crystal, space group, case, functional, remark, result, expt.
rhombohedral Mg₄ZnTe₅ (magnesium zinc telluride), R3m, -, PBEsol, -, min. optical phonon freq. at Γ (imag. as negative) 23.19 1/cm, -
In2AlGaS4, Cm, -, LDA, -, atomic volume 22.3 Å³/atom, -
HfTa2NbC4, Pmm2, -, PET-OMAD-S (machine-learned potential), -, min. optical phonon freq. at Γ (imag. as negative) 91.75 1/cm, -
LiFeSn2O6, R3, -, r²SCAN, not the ground state; doubtful, CBM effective mass 4.05 m₀, -
orthorhombic MoWTi₂S₂Se₆, Pmm2, "+2% biaxial strain in the (010) plane, other dimensions held", rVV10, without LO-TO splitting, top zone-centre optical mode 356 1/cm, -
rhombohedral KLi₂Sb (potassium lithium antimonide), R3̄m, -, mBEEF, -, atomic volume 27.5 Å³/atom, -
anticotunnite Li₂S, -, -1.5% biaxial strain in the (100) plane, DD-r2SCANH, -, computed energy band gap 5.93 eV, -
tetragonal InP (indium phosphide), I4/m, at 2 GPa, SOGGA, -, computed energy band gap 0.00 eV, "InP (phase not stated) at ambient pressure: band gap = 1.42 eV (direct, extrapolated to 0 K)"
YSc3GaN5, R3m, -, PBE0+SOC, -, computed min. direct gap 2.995 eV, -
monoclinic BiSb₃S₆, Pm, -, SCAN+rVV10, -, computed energy band gap 0.67 eV, -
orthorhombic TiVNb₂O₈ (titanium vanadium niobium oxide), Immm, -, r²SCAN, -, magnetic moment 0.24 μ_B/atom, -
rhombohedral CdCN₂, R3̄m, +0.75% uniaxial strain along [1-100], HSE06@PBE, -, computed min. direct gap 3.572 eV, -
Li3PSe4, P-43m, -, HSE06, -, formation energy per atom -0.90 eV atom⁻¹, -
WMo2, P-1, +3% biaxial strain in the (010) plane, LDA, -, electronic DOS in a window of about ±0.2 eV centered on the Fermi energy 0.614 states/eV per atom, -
In4P2AsSb, P3m1, -, vdW-DF2, -, atomic volume 32.3 Å³/atom, -
BaPtAs2O8, C2/m, -, LDA, doubtful, m_h* (harmonic average over directions) 2.379 m₀, -
cubic LiRbSeO₄, F4̄3m, -, WC, -, CBM effective mass 0.69 m₀, -
monoclinic BiBr₃ (bismuth bromide), C2/m, -0.5% biaxial strain in the (001) plane, r2SCAN+rVV10, -, largest Bi–ligand distance in the first coordination shell 2.877 Å; strain perpendicular to the (001) plane 0.300 %, -
tetragonal Fe₆AlGaSi₄ (iron aluminum gallium silicide), I4/mmm, -1.5% uniaxial strain along [001], HSEsol, -, computed energy band gap 0.00 eV, -
tetragonal Hg₅AuCu₂ intermetallic, I4/mmm, -, r2SCAN+SOC, -, electronic DOS in a window of about ±0.4 eV centered on the Fermi energy 0.312 states/eV per atom, -
trigonal MgLaPt₂Zn₂ intermetallic, P3̄m1, -, vdW-DF2, -, formation energy per atom -0.90 eV atom⁻¹, -
AgSn, P21/m, -, AM05, -, computed energy band gap 0.00 eV, -
cubic SrMgAgBi intermetallic, F4̄3m, -, vdW-DF3-opt1, doubtful, electronic DOS in a window of about ±0.2 eV centered on the Fermi energy 0.128 states/eV per atom, -
rutile SnO₂, -, +3% shear strain between [100] and [001], PBEsol, -, strain energy 3.051 meV per atom; shear stress component 2.654 GPa, -